Simulation summary

Task: estimate the DFT-r2SCAN result for CaCdPb2 (P4/mmm).
Answer: bandwidth of hyperbolic dispersion 0.00 eV, chroma C* 6, color coordinate L* 89, a* (CIE 1976 L*a*b*) 1, b* (yellowness/blueness) 6 and minimum ħω_p over polarizations 6.83 eV

Task: estimate the r²SCAN+rVV10 result for Sr4In2N (I41/amd).
Answer: bandwidth of hyperbolic dispersion 0.11 eV, chroma C* 5, color coordinate L* 74, a* (CIE 1976 L*a*b*) 5, b* (yellowness/blueness) -2 and minimum ħω_p over polarizations 1.14 eV